Compound & Case & Method & Remark & Result \\
\hline
clean W(110) surface & (cyclopentadienyl)tris(dimethylamido)hafnium adsorbed on a full inhibitor layer of (dimethylamino)dimethyl(octyl)silane (bound by SiMe2(nOct)(NMe2) → SiC11H26N* + CH3*; 1.3 per nm²), less one molecule per cell,, 1.48 nm² cell & transition-state theory on rev-vdW-DF2//r2SCAN+rVV10 & not checked against measurements; the inhibitors move aside, over an unknown barrier; with estimated vibrations & Arrhenius activation energy of molecular desorption (250 °C) 1.88 eV; log10 of the rate constant of molecular desorption in s⁻¹ (150 °C) 1.6; log10 of the rate constant of molecular desorption in s⁻¹ (250 °C) 5.9; log10 of the rate constant of molecular desorption in s⁻¹ (350 °C) 8.8 \\
m-HfO2(-111) with surface hydroxyls present as bridging OH (2.3 nm⁻²) and terminal OH (2.3 nm⁻²) & reaction O-[C3H9Si]* + MoO2Cl2 → O-MoO2Cl* + [C3H9Si]Cl at a full inhibitor layer of (dimethylamino)trimethylsilane (bound by SiMe3(NMe2) + H* → SiC3H9* + C2H7N; 3.1 per nm²), 1.31 nm² cell & r2SCAN+rVV10 & an unconfirmed saddle & reacting Si-Cl distance at the transition state 2.41 Å; reacting Mo-O distance at the transition state 1.86 Å; reacting Si-O distance at the transition state 1.91 Å; reacting Mo-Cl distance at the transition state 2.52 Å \\
clean (100)-oriented TiN surface & reaction Mo(cht)(CO)3 → C10H7MoO3* + H* (by C-H scission, on the surface's metal atoms; Mo(cht)(CO)3 = tricarbonyl(cycloheptatriene)molybdenum) at a full inhibitor layer of ethanol (bound by EtOH → C2H5O* + ½ H2; 6.7 per nm²), less one molecule per cell,, 1.78 nm² cell, gas at 10 Pa & transition-state theory on optB88-vdW//r2SCAN+rVV10 & not checked against measurements; with estimated vibrations & log10 of the rate constant of the reaction from the adsorbed state in s⁻¹ (250 °C) -12.1 \\
amorphous SiO2 with 4.1 OH per nm² & (cyclopentadienyl)tris(dimethylamido)hafnium adsorbed on a full inhibitor layer of octylphosphonic acid (bound by OctPO3H2 + OH* → PC8H18O3* + H2O; 4.1 per nm²), 1.45 nm² cell & ωB97M-V//r2SCAN+rVV10 & not checked against measurements; one patch of a glass that a learned potential made; the slab has a lower form & molecular adsorption energy (negative if bound) -0.79 eV \\